First-principles data

GGA-PBEsol predicts that Fe2PtNi5 in Cmmm ((001) biaxial strain, ε = +1%) has an a of 7.211 Å, a length of lattice vector b of 7.213 Å, a lattice constant c of 3.501 Å, a density of 10.95 g/cc, an average distance from each atom to its closest neighbor of 2.478 Å and a minimum distance from Ni to its nearest neighbors of 2.449 Å.

r²SCAN predicts that SrPd4O8 in R-3m ((0001) biaxial strain, ε = -1.5%) has an energy relative to the unstrained structure of 4.495 meV atom⁻¹ and a direction-averaged in-plane stress σip (positive for tension) of -3.273 GPa.

optB88-vdW predicts that Ti4InSiN2 in P-6m2 has a D(E) averaged from about 0.2 eV below to about 0.2 eV above EF of 0.552 states/eV per atom.

GGA-PBEsol predicts that HfZrMn4 in F-43m (↑↑ spin arrangement) has an average volume per atom of 13.7 Å³ per atom.

r²SCAN gives Mn4GaSn in Cmmm a D(E) averaged from about 0.2 eV below to about 0.2 eV above EF of 0.922 states/eV per atom.

GGA-PBEsol predicts that NaHg2GaS4 in I-42m (+0.75% biaxial strain in the (001) plane) has an effective mass of electrons of 0.11 m_0.

HSE06+D3(BJ) predicts that SbPS in P4/nmm has a calculated band gap of 0.00 eV.

LDA predicts that MnFe2Si in Fm-3m (remark: doubtful: the average over energy may be far from the value at the Fermi level itself, and can even change the other way) has a D(E) averaged from about 0.2 eV below to about 0.2 eV above EF of 1.017 states/eV per atom.